DFT results

| Compound | Symmetry | System | Method | Quadrupole coupling eQVzz/h of ¹⁴N [MHz] | Net spin on the atom (in its Voronoi cell) [electrons] |
|---|---|---|---|---|---|
| beta-Si3N4 | P63/m | interstitial O next to interstitial O, charge -1, spin 1/2, about C1 symmetry, nucleus: N with 1 N at 1.36 Å and 2 Si at 1.71 to 2.14 Å, part of the defect and with the most spin | r²SCAN on HSE06 geometries | -4.59 | 0.669 |